T-yttrium niobate, ε_biax = +0.8% in the (001) plane | r2SCAN-L | ΔE vs. the undeformed cell: 1.329 meV per atom | half-trace of the in-plane stress tensor (compression negative): 2.577 GPa
Pb2SnSTe2 (P-3m1) | SCAN | theoretical band gap Eg: 0.40 eV
Sc2Co2MnFeGe4 (C222) | PBEsol (remark: not the ground state) | formation energy: -0.50 eV atom⁻¹
Zn3PI3 (Pm), uniaxial strain ε = -3.6% along [100] | LDA | theoretical band gap Eg: 1.74 eV
ordered BaZn0.5Cd0.5 (P4/mmm) | HSE06 | theoretical band gap Eg: 0.00 eV
TiW5Si4 (P4/mmm) | HSE06 | average volume per atom: 14.4 Å^3/atom
BiGaF6 (R-3), ε_biax = +1% in the (11-20) plane | HSE06 | cell parameter along the c axis: 14.53 angstrom | calculated density: 4.846 g/cm³ | mean NN distance: 1.944 angstrom | d_min(Bi–first shell): 2.266 angstrom | maximum first-shell Bi–neighbour separation r_max: 2.269 angstrom | strain perpendicular to the (11-20) plane: 0.038 %
zincblende cadmium sulfide (F-43m), uniaxial strain ε = +1% along [001] | r2SCAN | calculated density: 4.706 g/cm³ | mean NN distance: 2.549 angstrom | d_min(Cd–first shell): 2.549 angstrom | maximum first-shell Cd–neighbour separation r_max: 2.549 angstrom | avg. transverse strain εT: -0.431 % [measured: unstrained CdS (cubic, F-43m): density 4.82 g/cm³]
BaCa2Br6 (P-31m), uniaxial strain ε = -1.2% along [0001] | r2SCAN | average volume per atom: 36.8 Å^3/atom
ordered Hf0.5Zr0.5S1.5Te0.5 (P3m1), ε_biax = +0.75% in the (0001) plane | rVV10 | average DOS within approximately ±0.2 eV of the Fermi level: 0.239 states/eV per atom | ΔE vs. the undeformed cell: 0.936 meV per atom | half-trace of the in-plane stress tensor (compression negative): 0.889 GPa
Rh4As4Se3S (Cm) | MACE-MPA-0+D3(BJ) (machine-learned potential) | compression modulus: 163 GPa
ordered Mg0.5Cd0.5PbP2 (I-4) | HSE06 | theoretical band gap Eg: 0.62 eV